{"compound": "NiPd8Ga2", "space_group": "C2/m", "method": "r2SCAN meta-GGA", "magnetic moment on the nickel atom [μB]": 1.12}
{"compound": "CoNi6Ga", "space_group": "P4/mmm", "method": "r2SCAN meta-GGA", "magnetic moment on the cobalt atom [μB]": 2.09, "magnetic moment on the gallium atom [μB]": -0.03}
{"compound": "La2Mg4FePt", "space_group": "Amm2", "method": "r2SCAN meta-GGA", "magnetic moment on the iron atom [μB]": 2.73}
{"compound": "Li3Pu2TiS6", "space_group": "C2/m", "method": "r2SCAN meta-GGA", "magnetic moment on the plutonium atom [μB]": 4.70, "magnetic moment on the titanium atom [μB]": 0.80}
{"compound": "TlCrGeS3", "space_group": "P21/m", "method": "r2SCAN meta-GGA", "magnetic moment on the chromium atom [μB]": 2.77}
{"compound": "Fe2CrGe", "space_group": "I4/mmm", "method": "r2SCAN meta-GGA", "magnetic moment on the iron atom [μB]": 2.62, "magnetic moment on the chromium atom [μB]": -2.94, "magnetic moment on the germanium atom [μB]": 0.05}
{"compound": "RbZnFe2Br8", "space_group": "C2/m", "method": "r2SCAN+U+rVV10", "magnetic moment on the iron atom [μB]": 3.71}
{"compound": "NiCu4", "space_group": "R-3m", "method": "r2SCAN meta-GGA", "magnetic moment on the nickel atom [μB]": 0.42}
{"compound": "BaCu(SeO4)2", "space_group": "P-1", "method": "r2SCAN+U", "magnetic moment on the copper atom [μB]": 0.77}
{"compound": "Sc4HfCu5", "space_group": "P4/mmm", "method": "r2SCAN meta-GGA", "magnetic moment on the hafnium atom [μB]": 0.16}
{"compound": "Ti3Fe2Co", "space_group": "P-3m1", "method": "r2SCAN meta-GGA", "magnetic moment on the cobalt atom [μB]": 1.29}
{"compound": "Y2ScGa2", "space_group": "C2/m", "method": "r2SCAN meta-GGA", "magnetic moment on the scandium atom [μB]": 0.12}
{"compound": "Ni2IrGe", "space_group": "P4/mmm", "method": "r2SCAN meta-GGA", "magnetic moment on the nickel atom [μB]": 0.45, "magnetic moment on the iridium atom [μB]": 0.10}
{"compound": "TiTaFeRu", "space_group": "P4mm", "method": "r2SCAN meta-GGA", "magnetic moment on the titanium atom [μB]": -0.31, "magnetic moment on the tantalum atom [μB]": -0.18, "magnetic moment on the iron atom [μB]": 1.66, "magnetic moment on the ruthenium atom [μB]": 0.06}
{"compound": "Cs2Li2NbTe4", "space_group": "C222", "method": "r2SCAN+rVV10", "magnetic moment on the niobium atom [μB]": 0.70}
{"compound": "ScHf2Ge2", "space_group": "P4/mbm", "method": "r2SCAN meta-GGA", "magnetic moment on the scandium atom [μB]": 0.17, "magnetic moment on the hafnium atom [μB]": 0.11}
{"compound": "C12H12Cl2CuN2O10", "space_group": "P-1", "method": "r2SCAN+rVV10", "magnetic moment on the copper atom [μB]": 0.69}
{"compound": "BaEuAg2P2", "space_group": "P-3m1", "method": "r2SCAN meta-GGA", "magnetic moment on the europium atom [μB]": 6.85, "magnetic moment on the phosphorus atom [μB]": -0.03}
{"compound": "BaMnP2S8", "space_group": "P-3", "method": "r2SCAN meta-GGA", "magnetic moment on the manganese atom [μB]": 3.07}
{"compound": "Sc2VO5", "space_group": "Pna21", "method": "r2SCAN+U", "magnetic moment on the vanadium atom [μB]": 0.74}
{"compound": "Ba2EuReO6", "space_group": "Fm-3m", "method": "r2SCAN meta-GGA", "magnetic moment on the europium atom [μB]": 6.29, "magnetic moment on the rhenium atom [μB]": 0.68}
{"compound": "BaCuCrF7", "space_group": "Cc", "method": "r2SCAN+U", "magnetic moment on the copper atom [μB]": -0.76, "magnetic moment on the chromium atom [μB]": 2.36}
{"compound": "CsNpSe3", "space_group": "Pm-3m", "method": "r2SCAN+rVV10", "magnetic moment on the neptunium atom [μB]": 2.81, "magnetic moment on the selenium atom [μB]": -0.27}
{"compound": "C8H20N14Ni", "space_group": "P-1", "method": "r2SCAN+rVV10", "magnetic moment on the nickel atom [μB]": 1.61}
{"compound": "Cs2RbNpF8", "space_group": "I-4m2", "method": "r2SCAN+U", "magnetic moment on the neptunium atom [μB]": 1.80}
{"compound": "Fe2PtAl", "space_group": "P4/mmm", "method": "r2SCAN meta-GGA", "magnetic moment on the iron atom [μB]": 2.87, "magnetic moment on the platinum atom [μB]": 0.12, "magnetic moment on the aluminum atom [μB]": -0.11}
{"compound": "Y8Mg", "space_group": "Fmmm", "method": "r2SCAN meta-GGA", "magnetic moment on the magnesium atom [μB]": 0.05}
{"compound": "K3NaCr2Br9", "space_group": "P-3m1", "method": "r2SCAN+U+rVV10", "magnetic moment on the chromium atom [μB]": 3.25}
{"compound": "CsCuRhCl6", "space_group": "C2", "method": "r2SCAN+rVV10", "magnetic moment on the copper atom [μB]": 0.58, "magnetic moment on the rhodium atom [μB]": 0.03}
{"compound": "CoRh3As4", "space_group": "Pm", "method": "r2SCAN meta-GGA", "magnetic moment on the cobalt atom [μB]": 1.05}
{"compound": "MnPt9In2", "space_group": "P4/mmm", "method": "r2SCAN meta-GGA", "magnetic moment on the manganese atom [μB]": 4.07}
{"compound": "PbNpBr6", "space_group": "C2/m", "method": "r2SCAN+rVV10", "magnetic moment on the neptunium atom [μB]": 2.97}